Simulation summary

With r2SCAN+rVV10, we obtain for a vacuum-separated HfO$_2$ (101) slab containing 4 cation planes and constructed from the non-centrosymmetric orthorhombic structure (space group Pca2_1) (polar axis c, with 1 × (OH⁻ added on the positive face and H⁺ added on the negative face) per 36 Å² cell) (remark: not checked against measurements) a surface stress σ$_s$ parallel to the 5.01 Å side of the cell (+ tensile, − compressive) of 0.08 N/m, a surface stress perpendicular to the 5.01 Å cell edge (tensile positive) of 5.06 N/m and a magnitude of the surface stress f$_{xy}$ (x along the 5.01 Å cell edge) of 1.65 N/m.